formula & space group & functional & result \\
\hline
calcium metavanadate & C2/m & DFT-HSE06 & calculated minimum vertical gap between the valence and conduction bands 4.44 eV \\
Ba3Y2O6 & I4/mmm & DFT-HSE06 & calculated minimum vertical gap between the valence and conduction bands 3.99 eV; calculated energy gap including spin-orbit interaction 3.99 eV \\
Cs2HfTe3 & C2/c & DFT-HSE06 & calculated minimum vertical gap between the valence and conduction bands 1.71 eV \\
Ruddlesden-Popper barium orthostannate & I4/mmm & DFT-HSE06 & calculated minimum vertical gap between the valence and conduction bands 4.72 eV; calculated energy gap including spin-orbit interaction 4.37 eV \\
In7GaO12 & C2/c & DFT-HSE06 & calculated minimum vertical gap between the valence and conduction bands 2.69 eV \\
B2AsP & P-4m2 & DFT-HSE06 & calculated minimum vertical gap between the valence and conduction bands 1.99 eV; ρ_calc 4.22 g/cm^3; energy relative to competing phases 27 meV per atom \\
Mg2TaN3 & Cmc21 & DFT-HSE06 & calculated minimum vertical gap between the valence and conduction bands 4.33 eV \\
AuInSe2 & R-3m & DFT-HSE06 & calculated minimum vertical gap between the valence and conduction bands 1.04 eV \\
Zn2NI & Pnma & r2SCAN+rVV10 & calculated minimum vertical gap between the valence and conduction bands 2.37 eV \\
K2GeAs2 & Ibam & DFT-HSE06 & calculated minimum vertical gap between the valence and conduction bands 1.72 eV; ρ_calc 3.20 g/cm^3; energy relative to competing phases -33 meV per atom \\
Ba2LaNbO6 & C2/m & DFT-r2SCAN & calculated minimum vertical gap between the valence and conduction bands 3.71 eV \\
KCdZn2(BO3)2F & P-31c & DFT-HSE06 & calculated minimum vertical gap between the valence and conduction bands 5.05 eV \\